Calculated properties

Within DFT-PBEsol, cubic ordered Ta0.5Nb0.5W (F-43m, cubic) (on the lattice of TaW2Mo) is found to have an average DOS within approximately ±0.2 eV of the Fermi level of 0.619 states/eV per atom, a mean Fermi speed of 7.502 10⁵ m/s, an orientationally averaged unscreened plasma frequency of 8.296 eV and a directionally averaged resistivity–mean free path product of 6.332 10⁻¹⁶ Ω m². orthorhombic TiMo (Cmmm, orthorhombic) (+1% uniaxial strain along [010], other dimensions held) was studied in PW91+SOC, where its average DOS within approximately ±0.2 eV of the Fermi level equals 1.207 states/eV per atom and its mean Fermi speed equals 4.344 10⁵ m/s. Within DFT-PBEsol, NbMo (Pm-3m) is found to have an average DOS within approximately ±0.2 eV of the Fermi level of 0.584 states/eV per atom, a mean Fermi speed of 8.494 10⁵ m/s, an orientationally averaged unscreened plasma frequency of 8.489 eV and a directionally averaged resistivity–mean free path product of 6.223 10⁻¹⁶ Ω m². Ir2ZnSi2 (P-3m1) (+0.5% biaxial strain in the (0001) plane) was studied in optB88-vdW, where its average DOS within approximately ±0.2 eV of the Fermi level equals 0.316 states/eV per atom.